crystal  case  functional  remark  core-level Sn 3d binding-energy shift (relative to the perfect crystal) [eV]  initial-state part of the Sn 3d shift (relative to the perfect crystal) [eV]  final-state (screening) part of the Sn 3d shift (relative to the perfect crystal) [eV]
rutile SnO2  defect pair of a substitutional F impurity at the O site and an O vacancy defect, charge +1, atom: Sn with 4 O at 2.04 to 2.11 Å and 1 F at 2.27 Å, 1.9 Å from the defect  r²SCAN ΔSCF  such values missed their lab check, which had only other elements  0.09  0.72  -0.63